Computed values

Formula; Space group; Case; Theory; Remark; Surface energy [J/m²]
CaPrMgFeO6; P21; (100) surface; r2SCAN; -; 1.54
S3SiZn; #136; (100) face; r2SCAN; -; 0.31
orthorhombic strontium bismuth tantalum oxide; #36; (011) face; r2SCAN; -; 1.09
Li5Te4I; I4/mmm; (001) surface; r2SCAN+rVV10; perhaps lowered by a distortion; 0.20
Co3Ge2Mn3P; #189; (10-11) face; r2SCAN; -; 1.53
MoRe2N; P-6m2; (0001) surface; r2SCAN; -; 1.64
B6TaV3; #38; (111) face; r2SCAN; -; 2.86
STe2Zn3; #9; (22-1) face; r2SCAN; -; 0.47